DFT results

In<sub>18</sub>Mo<sub>2</sub>O<sub>36</sub>V (P1, #1)
functional: DFT-r2SCAN
ΔE<sub>f</sub>: -1.86 eV/atom